Calculated properties

compound  symmetry  case  theory  result
MnCo5Pt2  I4/mmm  -  HSE06  electronic density of states near the Fermi level (within about 0.2 eV) 0.235 states/eV per atom; spin polarization near EF -29.60 %; maximum spin magnetic moment on a single atom 4.078 μ_B
ScTi₇  P-6m2  -  PBEsol  cell volume per atom 17 Å^3/atom
Ge₅C  P3m1  -  r²SCAN  cell volume per atom 19 Å^3/atom
B₂PAs  P-4m2  -1.2% uniaxial strain along [100]  HSE06  theoretical band gap Eg 1.7 eV
InBiO₄  P2/c  -  r2SCAN0  theoretical direct gap Eg,dir 2.106 eV
gallium monoxide  Imm2  -  PBEsol  static relative permittivity 8
K₂BaO₂  P-3m1  -  MACE-MPA-0 (machine-learned potential)  bulk elastic modulus 29 GPa
Li₃ScBi₂  P-3m1  -  PET-OMat-S (machine-learned potential)  second-order elastic constant C44 26.04 GPa; Poisson's ratio νH in the Hill approximation 0.235; polycrystalline longitudinal sound velocity 3.368 km s⁻¹; polycrystalline shear wave velocity 1.983 km s⁻¹; elastic-constant Debye temperature TD 235.8 K
Ti₃RhPt₂  P4/mmm  -  PET-OMat-S (machine-learned potential)  G_VRH 63.10 GPa; polycrystalline Young's modulus (Hill) 169.9 GPa; second-order elastic constant C11 273.0 GPa; second-order elastic constant C12 118.1 GPa; second-order elastic constant C13 147.9 GPa; second-order elastic constant C33 292.0 GPa
Cs₂ScLuS₄  P-3m1  -  PET-MAD-S 1.6+D3(BJ) (machine-learned potential)  cell volume per atom 26 Å^3/atom
SrCa₂Se₃  P-3m1  -  r²SCAN  second-order elastic constant C13 31.44 GPa; second-order elastic constant C33 86.11 GPa; second-order elastic constant C44 40.11 GPa; Poisson's ratio νH in the Hill approximation 0.224; polycrystalline longitudinal sound velocity 4.830 km s⁻¹; polycrystalline shear wave velocity 2.882 km s⁻¹
ZrAu  Pmma  -  PET-OMat-S (machine-learned potential)  formation energy per atom -0.5 eV per atom